DFT results

Ti2AgAl3 (space group P63/mmc, no. 194) / PET-OMat-S (machine-learned potential) / enthalpy of formation: -0.3 eV/atom
Ga3Al5Sb7As (space group R3m, no. 160) / DFT-r2SCAN / directionally averaged hole effective mass (harmonic mean): 0.146 m0
CaLi2SiTe4 (space group I-42m, no. 121) / DFT-PBEsol / C13: 22.00 GPa / C33: 40.99 GPa / C44: 12.04 GPa / polycrystalline Poisson's ratio ν (Hill average): 0.343 / longitudinal sound velocity v_l (polycrystalline): 3.082 km s⁻¹ / S-wave velocity of the polycrystalline material: 1.505 km s⁻¹
Pd3PtNi6 (space group Cm, no. 8), Cm-ordered, unlike-pair fraction 36% / DFT-HSE06 (remark: doubtful: it includes the strain energy of another functional's geometry) / E_rel (reference: Pm ordering, 54% unlike pairs): -11.58 meV atom⁻¹
monoclinic arsenic tritelluride, +3% shear, axes [001] and [010] / r2SCAN+D3(BJ) / average nearest-neighbour interatomic distance: 2.704 Å / shortest Te–neighbor distance in the first coordination shell: 2.642 Å / longest Te–neighbour distance in the first coordination sphere: 3.351 Å
RuPt2AgRh4 (space group R-3m, no. 166) / DFT-r2SCAN / magnetic moment: 0.6 μB/atom
YSc2AlC (space group P4/mmm, no. 123) / r2SCAN-L / DOS within ~0.2 eV of E_F: 0.213 states/eV per atom
W2Co3Cu (space group R-3m, no. 166) / HSE12 / S-wave velocity of the polycrystalline material: 2.533 km s⁻¹ / Debye temperature from elastic constants: 362.6 K